Simulation summary

formula, method, remark, result
lithium chloride (100) [Fm-3m]/magnesium oxide (100) [Fm-3m] interface, r2SCAN+rVV10, -, ideal work of separation 0.325 J/m²; minimum interfacial distance 2.01 Å; dipole-induced potential shift at the interface 0.531 eV
Pm-3m MgAu(100) on Fm-3m HfN(100), r2SCAN+rVV10, -, ideal work of separation 2.14 J/m²; minimum interfacial distance 2.70 Å; contact potential difference 2.60 eV
ruthenium dioxide (101) [P42/mnm]/pentamolybdenum trisilicide (110) [I4/mcm] interface, r2SCAN+rVV10, -, ideal work of separation 3.43 J/m²; minimum interfacial distance 1.84 Å; contact potential difference 0.736 eV
Fd-3m LiZn(111) on Fm-3m CdF2(111), r2SCAN+rVV10, this method failed a lab check: work of separation, ideal work of separation 1.08 J/m²
"Fm-3m NaBr(100) on R3m CsGeI3(11-20), fit 2", r2SCAN+rVV10, -, ideal work of separation 0.126 J/m²; minimum interfacial distance 3.13 Å; dipole-induced potential shift at the interface 0.121 eV
iridium oxide (110) [P42/mnm]/aluminum nitride (10-10) [P63mc] interface, r2SCAN+rVV10, this method failed a lab check: work of separation, ideal work of separation 2.17 J/m²
barium oxide (100) [Fm-3m]/calcium cyanamide (01-12) [R-3m] interface, r2SCAN+rVV10, -, ideal work of separation 0.500 J/m²; minimum interfacial distance 2.30 Å; dipole-induced potential shift at the interface -0.753 eV
magnesium oxide (100) [Fm-3m]/palladium sulfide (001) [P42/m] interface, r2SCAN+rVV10, -, ideal work of separation 0.755 J/m²; minimum interfacial distance 2.13 Å; dipole-induced potential shift at the interface -1.47 eV
Pd(001) on SiO2(0001) (quartz structure), r2SCAN+rVV10, this method failed a lab check: a work of adhesion's change between two substrates, ideal work of separation 0.410 J/m²; work of adhesion Wad (at most 2γ_metal) 0.414 J/m²; wetting angle 143 °
potassium magnesium fluoride (100) [Pm-3m]/barium peroxide (001) [I4/mmm] interface, r2SCAN+rVV10, -, ideal work of separation 1.00 J/m²; minimum interfacial distance 2.08 Å; dipole-induced potential shift at the interface 0.487 eV
"PdCoO2(0001) [R-3m]/TbHg(110) [Pm-3m] interface, fit 3", r2SCAN+rVV10, -, ideal work of separation 4.71 J/m²; minimum interfacial distance 2.12 Å; contact potential difference 4.12 eV
P4/mmm Sr2Nb5O9(001) on Pnma SrHfO3(010), r2SCAN+rVV10, this method failed a lab check: work of separation, ideal work of separation 2.86 J/m²
Fm-3m CsF(100) on R3m BaTiO3(11-20), r2SCAN+rVV10, -, ideal work of separation 0.613 J/m²; minimum interfacial distance 2.03 Å; dipole-induced potential shift at the interface -2.47 eV
"Fm-3m Ni(100) on P42/nmc ZrO2(100), fit 3", r2SCAN+rVV10, this method failed a lab check: work of separation, ideal work of separation 1.72 J/m²
"beryllium telluride (100) [F-43m]/Ga2AsP(001) [P-4m2] [zincblende (100)] interface, fit 4", r2SCAN+rVV10, -, ideal work of separation 2.20 J/m²; minimum interfacial distance 2.19 Å; dipole-induced potential shift at the interface 0.288 eV
Pnma SrSnO3(010) on R-3 CaSnO3(01-12), r2SCAN+rVV10, -, ideal work of separation 2.77 J/m²; minimum interfacial distance 2.03 Å; dipole-induced potential shift at the interface 0.626 eV
potassium chloride (100) [Fm-3m]/barium sulfide (100) [Fm-3m] interface, r2SCAN+rVV10, -, ideal work of separation 0.606 J/m²; minimum interfacial distance 3.16 Å; dipole-induced potential shift at the interface -0.148 eV
Fm-3m NaF(100) on Pm-3m KZnF3(100), r2SCAN+rVV10, -, ideal work of separation 0.545 J/m²; minimum interfacial distance 2.14 Å; dipole-induced potential shift at the interface -1.07 eV
"Im-3m Fe(110) on Fm-3m CaO(100), fit 2", r2SCAN+rVV10, this method failed a lab check: work of separation, ideal work of separation 1.00 J/m²
indium(110) [I4/mmm]/lithium antimonide (111) [Fm-3m] interface, r2SCAN+rVV10, this method failed a lab check: work of separation, ideal work of separation 0.776 J/m²
aluminum phosphide (110) [F-43m]/barium orthotitanate (10-1) [P21/c] interface, r2SCAN+rVV10, -, ideal work of separation 1.27 J/m²; minimum interfacial distance 1.77 Å; dipole-induced potential shift at the interface 2.01 eV
lithium fluoride (100) [Fm-3m]/magnesium silicon arsenide (001) [I-42d] interface, r2SCAN+rVV10, -, ideal work of separation 0.233 J/m²; minimum interfacial distance 1.99 Å; dipole-induced potential shift at the interface -1.35 eV
nickel antimonide (0001) [P63/mmc]/lanthanum oxide (0001) [P-3m1] interface, r2SCAN+rVV10, this method failed a lab check: work of separation, ideal work of separation 2.18 J/m²
osmium(0001) in contact with N-terminated tungsten carbide-structured tantalum nitride (10−12), r2SCAN+rVV10, -, ideal work of separation 3.08 J/m²; work of adhesion Wad (at most 2γ_metal) 3.08 J/m²; wetting angle 98.9 °; interfacial separation 1.66 Å